Compound & Space group & System & Theory & Remark & Result \\
\hline
Zn$_{2}$SnSiAs$_{4}$ & I$\bar{4}$, tetragonal & $\mathrm{Ce_{Zn}}$ center, site 2c at 0 0.5 0.25 & r²SCAN with HSE06 band edges & further charges may be stable & unpaired electron number in the q = +1 state 1; unpaired electron number in the q = -1 state 1 \\
Na$_{2}$BeB$_{2}$O$_{5}$ & C2/c, monoclinic & $\mathrm{Li_{Be}}$ center & r²SCAN with HSE06 band edges & further charges may be stable & unpaired electron number in the q = 0 state 1; unpaired electron number in the q = -1 state 0.00 \\
Sr$_{2}$GaTaO$_{6}$ (strontium gallium tantalate) & I4/m, tetragonal & $\mathrm{Mg_{Ga}}$ center & r²SCAN with HSE06 band edges & - & unpaired electron number in the q = +1 state 0.00; unpaired electron number in the q = 0 state 1; unpaired electron number in the q = -1 state 0.00 \\
CuHg$_{2}$AlTe$_{4}$ & Pmn2$_{1}$, orthorhombic & $\mathrm{V_{Al}}$ center & r²SCAN+rVV10 with HSE06 band edges & further charges may be stable & unpaired electron number in the q = +1 state 0.00; unpaired electron number in the q = -2 state 1; unpaired electron number in the q = -3 state 0.00 \\
Mg$_{2}$VN$_{3}$ & Cmc2$_{1}$, orthorhombic & $\mathrm{v_{N}}$ center, site 8b at 0.15 0.18 0.58 & r²SCAN with HSE06 band edges & further charges may be stable & unpaired electron number in the q = +2 state 1; unpaired electron number in the q = +1 state 0.00; unpaired electron number in the q = 0 state 1 \\
C$_{6}$H$_{5}$Cu$_{2}$N$_{5}$ & P2$_{1}$/c, monoclinic & $\mathrm{V_{N}}$ center, site 4e at 0.36 0.67 0.88 & r²SCAN+rVV10 with HSE06 band edges & further charges may be stable & unpaired electron number in the q = 0 state 1; unpaired electron number in the q = -1 state 0.00 \\
BaSb2Se4 & P21/c & Se vacancy, site 4e at 0.23 0.16 0.57 & r²SCAN+rVV10 with HSE06 band edges & further charges may be stable & unpaired electron number in the q = +2 state 0.00; unpaired electron number in the q = +1 state 1; unpaired electron number in the q = 0 state 0.00 \\
K$_{3}$Cd$_{2}$SbO$_{6}$ & C2/m, monoclinic & $\mathrm{W_{Sb}}$ center & r²SCAN with HSE06 band edges & further charges may be stable & unpaired electron number in the q = +1 state 0.00; unpaired electron number in the q = 0 state 1 \\
Nb$_{2}$Pd$_{3}$Se$_{8}$ & Pbam, orthorhombic & $\mathrm{Nb_{Pd}}$ center, site 4g at 0.14 0.28 0 & r²SCAN with HSE06 band edges & - & unpaired electron number in the q = +2 state 1; unpaired electron number in the q = +1 state 0.00; unpaired electron number in the q = 0 state 1 \\
KAsF$_{6}$ (potassium hexafluoroarsenate) & R$\bar{3}$m, rhombohedral & $\mathrm{S_{F}}$ center & r²SCAN with HSE06 band edges & further charges may be stable & unpaired electron number in the q = +3 state 0.00; unpaired electron number in the q = +2 state 1; unpaired electron number in the q = +1 state 0.00; unpaired electron number in the q = 0 state 1; unpaired electron number in the q = -1 state 0.00 \\
Cs3LiTi7O16 & P1 & Ce on Li's site & r²SCAN with HSE06 band edges & further charges may be stable & unpaired electron number in the q = +3 state 0.00; unpaired electron number in the q = +2 state 1; unpaired electron number in the q = +1 state 2 \\
Mg$_{2}$SeS & R$\bar{3}$m, rhombohedral & $\mathrm{Yb_{Mg}}$ center & r²SCAN with HSE06 band edges & - & unpaired electron number in the q = +1 state 1; unpaired electron number in the q = 0 state 0.00 \\